{"formula": "diamond cubic Si", "case": "substitutional gallium neighboring an interstitial iron atom, charge 0, spin 3/2, about C3v symmetry, nucleus: Si with 4 Si at 2.34 to 2.39 Å and 1 Fe at 2.45 Å, 2.45 Å from the atom with the most spin, mean of 3 alike", "xc": "HSE06 hybrid DFT", "Voronoi spin population of the atom [electrons]": 0.032, "l = 0 projected spin population in the atom's PAW sphere [electrons]": 0.001, "local p-channel spin population (PAW-sphere projection) [electrons]": 0.017, "d-projected spin magnetization within the atom's PAW sphere [electrons]": -0.003}